First-principles data

first transition state in the aqueous cleavage of the Si-Si bond of SiH(SiH3)2-SiH3 (a cluster model of silicon) by water (helped by ethylenediamine), 3 further explicit waters, etchant at 1 mol/L, associative path; at this point: Si-O forms by B3LYP-D4/C-PCM => Si-Si bond distance (bond to the leaving group) 2.340 Å, absolute value of the imaginary frequency 95 cm^-1, d(Si–O) of the forming bond 2.186 Å, bond angle between the attacking and departing groups 84 °